We ran r2SCAN+rVV10 on Fm-3m magnesium selenide (100)/P-4m2 InGaP2(100) [zincblende (110)] and found that its work of separation is 0.736 J/m², its shortest distance across is 2.63 Å and its interface dipole is -0.827 eV.